Simulation summary

GeH4 + N2H4 → GeH3NHNH2 + H2 (gas-phase protonolysis) | transition-state theory with Eckart tunneling on r2SCAN-D4//ωB97X-D3(BJ) (remark: the same calculation in ωB97M-V missed its lab check on rates) | log₁₀ of the rate coefficient in cm³ molecule⁻¹ s⁻¹ at 100 °C in the high-pressure limit -37.2 | log₁₀ of the rate coefficient in cm³ molecule⁻¹ s⁻¹ at 200 °C in the high-pressure limit -32.1 | log₁₀ of the rate coefficient in cm³ molecule⁻¹ s⁻¹ at 300 °C in the high-pressure limit -28.6 | log₁₀ of the rate coefficient in cm³ molecule⁻¹ s⁻¹ at 400 °C in the high-pressure limit -26.2
homogeneous gas-phase silylation step ZrCl4 + SiH2Cl2 → Zr(SiHCl2)Cl3 + HCl | transition-state theory with Eckart tunneling on CCSD(T)//ωB97X-D3(BJ) (remark: not checked against measurements; its basis overbinds saddles with such heavy atoms, so the barrier is probably too low) | log₁₀ of the rate coefficient in cm³ molecule⁻¹ s⁻¹ at 100 °C in the high-pressure limit -41.6 | log₁₀ of the rate coefficient in cm³ molecule⁻¹ s⁻¹ at 200 °C in the high-pressure limit -35.8 | log₁₀ of the rate coefficient in cm³ molecule⁻¹ s⁻¹ at 300 °C in the high-pressure limit -32.0 | log₁₀ of the rate coefficient in cm³ molecule⁻¹ s⁻¹ at 400 °C in the high-pressure limit -29.3
the gas-phase reaction Si(CH3)3(NHSi(CH3)3) + Si(O)(OSiH3)3 → Si(CH2)(CH3)2(NHSi(CH3)3) + Si(OH)(OSiH3)3, second reactant: a molecular model of a non-bridging oxygen, which is an Si-O radical; surface modeled: silica | transition-state theory with Eckart tunneling on PW6B95-D3(BJ)//ωB97X-D3(BJ) (remark: not checked against measurements; overstated, as the saddle lies below the reactants) | log₁₀ of the rate coefficient in cm³ molecule⁻¹ s⁻¹ at 100 °C in the high-pressure limit -13.3 | log₁₀ of the rate coefficient in cm³ molecule⁻¹ s⁻¹ at 200 °C in the high-pressure limit -14.3 | log₁₀ of the rate coefficient in cm³ molecule⁻¹ s⁻¹ at 300 °C in the high-pressure limit -14.9 | log₁₀ of the rate coefficient in cm³ molecule⁻¹ s⁻¹ at 400 °C in the high-pressure limit -15.3
gas-phase reaction Ru(cyclo[CHCHCHCHN])(EtCp) + SiH(NH2)3 → RuH(cyclo[CHCHCHCHN]) + Si(NH2)3(cyclo[C(CH2CH3)CHCHCHCH]), second reactant: a molecular model of a hydride on nitride; surface modeled: silicon nitride | transition-state theory with Eckart tunneling on PW6B95-D3(BJ)//ωB97X-D3(BJ) (remark: not checked against measurements; in ωB97M-V at 300 °C it's limited by the products' separation, so only an upper bound; another of the model's groups binds in the highest saddle, which may lie too low) | log₁₀ of the rate coefficient in cm³ molecule⁻¹ s⁻¹ at 100 °C in the high-pressure limit -58.3 | log₁₀ of the rate coefficient in cm³ molecule⁻¹ s⁻¹ at 200 °C in the high-pressure limit -47.7 | log₁₀ of the rate coefficient in cm³ molecule⁻¹ s⁻¹ at 300 °C in the high-pressure limit -40.7 | log₁₀ of the rate coefficient in cm³ molecule⁻¹ s⁻¹ at 400 °C in the high-pressure limit -35.8
gas-phase addition reaction Ru[C(CH2)3](CO)2 + CH3OH → RuH(CH3O)[C(CH2)3](CO)2, tmm: trimethylenemethane | transition-state theory with Eckart tunneling on PBE0-D3(BJ)//ωB97X-D3(BJ) (remark: the same calculation in ωB97M-V missed its lab check on rates; may be far slower at low pressure) | log₁₀ of the rate coefficient in cm³ molecule⁻¹ s⁻¹ at 100 °C in the high-pressure limit -27.7 | log₁₀ of the rate coefficient in cm³ molecule⁻¹ s⁻¹ at 200 °C in the high-pressure limit -25.0 | log₁₀ of the rate coefficient in cm³ molecule⁻¹ s⁻¹ at 300 °C in the high-pressure limit -23.2 | log₁₀ of the rate coefficient in cm³ molecule⁻¹ s⁻¹ at 400 °C in the high-pressure limit -21.8
gas-phase ligand exchange Pt(MeCp)(CH3)3 + AlH3 → PtH(CH3)3 + AlH2(MeCp) | transition-state theory with Eckart tunneling on PBE0-D3(BJ)//ωB97X-D3(BJ) (remark: not checked against measurements; the pair may be trapped as a complex) | log₁₀ of the rate coefficient in cm³ molecule⁻¹ s⁻¹ at 100 °C in the high-pressure limit -17.7 | log₁₀ of the rate coefficient in cm³ molecule⁻¹ s⁻¹ at 200 °C in the high-pressure limit -15.4 | log₁₀ of the rate coefficient in cm³ molecule⁻¹ s⁻¹ at 300 °C in the high-pressure limit -14.5 | log₁₀ of the rate coefficient in cm³ molecule⁻¹ s⁻¹ at 400 °C in the high-pressure limit -14.3
the gas-phase reaction Hf(CH3)2Cp2 + SiH(OSiH3)3 → Hf(Si(OSiH3)3)(CH3)Cp2 + CH4, second reactant: a molecular model of a hydride; surface modeled: silica | transition-state theory with Eckart tunneling on PW6B95-D3(BJ)//ωB97X-D3(BJ) (remark: not checked against measurements) | log₁₀ of the rate coefficient in cm³ molecule⁻¹ s⁻¹ at 100 °C in the high-pressure limit -31.0 | log₁₀ of the rate coefficient in cm³ molecule⁻¹ s⁻¹ at 200 °C in the high-pressure limit -28.2 | log₁₀ of the rate coefficient in cm³ molecule⁻¹ s⁻¹ at 300 °C in the high-pressure limit -26.3 | log₁₀ of the rate coefficient in cm³ molecule⁻¹ s⁻¹ at 400 °C in the high-pressure limit -24.9
exchange reaction SiH2I2(g) + Zn(C2H5)2(g) → SiH2ICH2CH3(g) + Zn(C2H5)I(g) | transition-state theory with Eckart tunneling on PW6B95-D3(BJ)//ωB97X-D3(BJ) (remark: not checked against measurements) | log₁₀ of the rate coefficient in cm³ molecule⁻¹ s⁻¹ at 100 °C in the high-pressure limit -23.0 | log₁₀ of the rate coefficient in cm³ molecule⁻¹ s⁻¹ at 200 °C in the high-pressure limit -21.5 | log₁₀ of the rate coefficient in cm³ molecule⁻¹ s⁻¹ at 300 °C in the high-pressure limit -20.5 | log₁₀ of the rate coefficient in cm³ molecule⁻¹ s⁻¹ at 400 °C in the high-pressure limit -19.8
the gas-phase oxidative addition CoCl2 + HCl → CoHCl3 | transition-state theory with Eckart tunneling on PW6B95-D3(BJ)//ωB97X-D3(BJ) (remark: the same calculation in ωB97M-V missed its lab check on rates; in ωB97M-V at 300 °C it's limited by the product's own Gibbs energy, so only an upper bound; spin-contaminated; a species has a lower, rearranged form; needs a change of spin, so may be far slower; may be far slower at low pressure; a path in another spin may be far faster) | base-10 logarithm of the bimolecular rate constant (cm³ molecule⁻¹ s⁻¹) on the doublet potential energy surface at 100 °C in the high-pressure limit -41.5 | base-10 logarithm of the bimolecular rate constant (cm³ molecule⁻¹ s⁻¹) on the doublet potential energy surface at 200 °C in the high-pressure limit -35.2 | base-10 logarithm of the bimolecular rate constant (cm³ molecule⁻¹ s⁻¹) on the doublet potential energy surface at 300 °C in the high-pressure limit -31.1 | base-10 logarithm of the bimolecular rate constant (cm³ molecule⁻¹ s⁻¹) on the doublet potential energy surface at 400 °C in the high-pressure limit -28.2
SiHCl3 + HCOOH → SiHCl2OCHO + HCl (gas-phase protonolysis) | transition-state theory with Eckart tunneling on PW6B95-D3(BJ)//ωB97X-D3(BJ) (remark: the same calculation in ωB97M-V missed its lab check on rates) | log₁₀ of the rate coefficient in cm³ molecule⁻¹ s⁻¹ at 100 °C in the high-pressure limit -24.4 | log₁₀ of the rate coefficient in cm³ molecule⁻¹ s⁻¹ at 200 °C in the high-pressure limit -22.4 | log₁₀ of the rate coefficient in cm³ molecule⁻¹ s⁻¹ at 300 °C in the high-pressure limit -21.0 | log₁₀ of the rate coefficient in cm³ molecule⁻¹ s⁻¹ at 400 °C in the high-pressure limit -20.1
the gas-phase abstraction GeH4 + CH3 → GeH3 + CH4 | transition-state theory with Eckart tunneling on PW6B95-D3(BJ)//ωB97X-D3(BJ) | log₁₀ of the rate coefficient in cm³ molecule⁻¹ s⁻¹ at 100 °C in the high-pressure limit -13.0 | log₁₀ of the rate coefficient in cm³ molecule⁻¹ s⁻¹ at 200 °C in the high-pressure limit -12.5 | log₁₀ of the rate coefficient in cm³ molecule⁻¹ s⁻¹ at 300 °C in the high-pressure limit -12.2 | log₁₀ of the rate coefficient in cm³ molecule⁻¹ s⁻¹ at 400 °C in the high-pressure limit -11.9
gas-phase ligand exchange Ir(MeCp)(chd) + AlCl3 → Ir(chd)Cl + Al(MeCp)Cl2, chd: 1,3-cyclohexadiene | transition-state theory with Eckart tunneling on PW6B95-D3(BJ)//ωB97X-D3(BJ) (remark: not checked against measurements; in ωB97M-V at 300 °C it's limited by the products' separation, so only an upper bound) | log₁₀ of the rate coefficient in cm³ molecule⁻¹ s⁻¹ at 100 °C in the high-pressure limit -27.6 | log₁₀ of the rate coefficient in cm³ molecule⁻¹ s⁻¹ at 200 °C in the high-pressure limit -23.4 | log₁₀ of the rate coefficient in cm³ molecule⁻¹ s⁻¹ at 300 °C in the high-pressure limit -20.8 | log₁₀ of the rate coefficient in cm³ molecule⁻¹ s⁻¹ at 400 °C in the high-pressure limit -18.9
Si(CH3)3(N(CH3)2) + SiH2Cl2 → SiCl(CH3)2(N(CH3)2) + SiH2ClCH3 (gas phase, ligand exchange) | transition-state theory with Eckart tunneling on ωB97M-V//ωB97X-D3(BJ) (remark: not checked against measurements) | log₁₀ of the rate coefficient in cm³ molecule⁻¹ s⁻¹ at 100 °C in the high-pressure limit -41.2 | log₁₀ of the rate coefficient in cm³ molecule⁻¹ s⁻¹ at 200 °C in the high-pressure limit -35.8 | log₁₀ of the rate coefficient in cm³ molecule⁻¹ s⁻¹ at 300 °C in the high-pressure limit -32.3 | log₁₀ of the rate coefficient in cm³ molecule⁻¹ s⁻¹ at 400 °C in the high-pressure limit -29.8
oxidative addition reaction RhH(CO)3 + HCl → RhH2Cl(CO)3 in the gas phase | transition-state theory with Eckart tunneling on ωB97M-V//ωB97X-D3(BJ) (remark: this method missed its lab check on rates; may be far slower at low pressure) | log₁₀ of the rate coefficient in cm³ molecule⁻¹ s⁻¹ at 100 °C in the high-pressure limit -19.9 | log₁₀ of the rate coefficient in cm³ molecule⁻¹ s⁻¹ at 200 °C in the high-pressure limit -18.4 | log₁₀ of the rate coefficient in cm³ molecule⁻¹ s⁻¹ at 300 °C in the high-pressure limit -17.5 | log₁₀ of the rate coefficient in cm³ molecule⁻¹ s⁻¹ at 400 °C in the high-pressure limit -16.8
gas-phase abstraction from HfCl4 by SiH3 to form HfCl3 and SiH3Cl | transition-state theory with Eckart tunneling on PW6B95-D3(BJ)//ωB97X-D3(BJ) (remark: not checked against measurements; strong spin-orbit coupling is left out) | log₁₀ of the rate coefficient in cm³ molecule⁻¹ s⁻¹ at 100 °C in the high-pressure limit -17.2 | log₁₀ of the rate coefficient in cm³ molecule⁻¹ s⁻¹ at 200 °C in the high-pressure limit -16.3 | log₁₀ of the rate coefficient in cm³ molecule⁻¹ s⁻¹ at 300 °C in the high-pressure limit -15.7 | log₁₀ of the rate coefficient in cm³ molecule⁻¹ s⁻¹ at 400 °C in the high-pressure limit -15.3
the gas-phase reaction Si(CH3)2(N(CH3)2)2 + Si(OH)(OSiH3)3 → Si(OH)(CH3)2(N(CH3)2) + Si(OSiH3)3(N(CH3)2), second reactant: a molecular model of a lone silanol; surface modeled: silica | transition-state theory with Eckart tunneling on PW6B95-D3(BJ)//ωB97X-D3(BJ) (remark: not checked against measurements) | log₁₀ of the rate coefficient in cm³ molecule⁻¹ s⁻¹ at 100 °C in the high-pressure limit -29.6 | log₁₀ of the rate coefficient in cm³ molecule⁻¹ s⁻¹ at 200 °C in the high-pressure limit -27.4 | log₁₀ of the rate coefficient in cm³ molecule⁻¹ s⁻¹ at 300 °C in the high-pressure limit -25.9 | log₁₀ of the rate coefficient in cm³ molecule⁻¹ s⁻¹ at 400 °C in the high-pressure limit -24.8